Simulation summary

formula; space group; case; functional; remark; result
La4WSi5O18; P1, no. 1; -; HSE; -; calculated smallest valence-to-conduction band separation at the same k-point 2.80 eV
Ga16Ge32Sb16Cl; P2, no. 3; without spin polarization; r2SCAN+rVV10; -; atomic volume 25.7 Å³ per atom
Sc5NS4; Immm, no. 71; -; r2SCAN+rVV10; -; atomic volume 16.2 Å³ per atom
PrSiI; P-3m1; -; rev-vdW-DF2; -; E_form -1.09 eV per atom
osarsite (OsAsS); -; (010)-oriented surface; r²SCAN; -; surface energy 1.49 J/m2
M-fergusonite DyTaO4; -; -; HSE; 4f levels left out; calculated smallest valence-to-conduction band separation at the same k-point 5.91 eV
HoTa3O9 (holmium tantalum oxide); P21/m, no. 11; -; r²SCAN; -; K0 154 GPa
Ta5Al3B (tantalum aluminum boride); P63/mcm, no. 193; (10-10)-oriented surface; PET-MAD, on structures that it relaxed and DFT didn't; on (10−10), next to Ta; "H2O dissociation barrier from the adsorbed state, with energies and relaxed structures from a machine-learned interatomic potential 0.51 eV; transition-state energy ETS for dissociative adsorption of H2O (ML force field for both relaxation and energies) -0.21 eV"